Simulation summary

We ran DFT (PBEsol) on Li2ZnSnTe4 (I-42m) (remark: doubtful) and found that its average electron effective mass is 0.21 m₀.

When HfCuSn (P-6m2) is calculated with r2SCAN-L, the ΔEf is -0.18 eV per atom.

We ran PBE0 on CdZnTe2 (#26) (strained +1.5% in shear between [100] and [001]) and found that its computed energy band gap is 2.46 eV.

We ran r2SCAN meta-GGA on AgGaGeSe4 (#82) (ε_[100] = -1.2%, uniaxial) and found that its lattice parameter c is 10.56 angstrom, its ρ_calc is 5.290 g/cm³, its average nearest-neighbor distance is 2.425 angstrom, its minimum first-shell distance around Ag is 2.643 angstrom, its d_max from Ag to its first coordination shell is 2.645 angstrom and its average Poisson strain is 0.379 %. As measured, unstrained AgGaGeSe4 (tetragonal, I-42d) has a density of 5.389 g/cm³ (calculated from X-ray cell).

We ran DFT (PBEsol) on Ca2MgBiAs (Cmc21) (remark: doubtful) and found that its static dielectric constant κ is 21.1.

When TaSi2C3 (#156) is calculated with MACE-MPA-0 (machine-learned potential) (remark: without LO-TO splitting), the maximum zone-center phonon frequency (no LO-TO splitting) is 724 cm^-1.

We ran r2SCAN meta-GGA on CaWO4 (#88) and found that its ΔEf is -2.87 eV per atom. Experimentally, it has a formation enthalpy of -1645.2 kJ/mol (single crystal, 298 K).

When FeInAl2 (#139) is calculated with SevenNet-0 (machine-learned potential), the cell volume per atom is 15.8 Å^3/atom.